α-Al2O3 with a hydroxylated (0001) facet carrying terminal OH at 5.1 nm⁻² and bridged OH at 5.1 nm⁻², surface Al atom (bonded to 4 O, and to N of the adsorbate; 1.6 Å below the adsorbate-free surface's top heavy atom) beside intact adsorbed pyridine, 0.73 nm⁻² coverage by r2SCAN ΔSCF on r2SCAN+rVV10 geometries (remark: its calibration, in a metal, may not carry over; a bond of the surface opens) → core-level Al 2p3/2 binding energy (from the vacuum level of the adsorbate-free surface, calibrated to one measured line) 80.17 eV
bare AlN(10-10), surface Al atom (bonded to 3 N, and to I of the adsorbate; level with the adsorbate-free surface's top heavy atom) beside intact adsorbed SiH2I2, coverage 1.08 per nm² by PBEsol ΔSCF on r2SCAN+rVV10 geometries (remark: its lab check passed, but had no case like this; its calibration, in a metal, may not carry over; at best metastable, as a reacted form is lower) → core-level Al 2p3/2 binding energy (from the vacuum level of the adsorbate-free surface, calibrated to one measured line) 77.89 eV
adsorbate-free Al(111), surface Al atom (bonded to 6 Al, and to C of the adsorbate; 0.6 Å above the adsorbate-free surface's top heavy atom) beside the adsorbed product of the step AlMe2(OiPr) → AlMe(OiPr)* + Me*, 0.91 nm⁻² coverage by PBEsol ΔSCF on r2SCAN+rVV10 geometries (remark: its lab check passed, but had no case like this; the product may have lower forms) → core-level Al 2p3/2 binding energy (from the Fermi level, calibrated to one measured line) 72.61 eV, core-level Al 2p3/2 binding-energy shift (relative to the substrate's own line) -0.03 eV
bare Ge(100), with buckled dimers (p(2×2)), Al atom (in C4H10Al; bonded to 2 C, and to Ge of the surface) of reacted AlEt3 (split into C4H10Al (on Ge) and C2H5 (on Ge)), coverage 0.78 per nm² by PBEsol ΔSCF on r2SCAN+rVV10 geometries (remark: its lab check passed, but had no case like this; its calibration, in a metal, may not carry over; other products may be lower) → core-level Al 2p3/2 binding energy (from the vacuum level of the adsorbate-free surface, calibrated to one measured line) 77.71 eV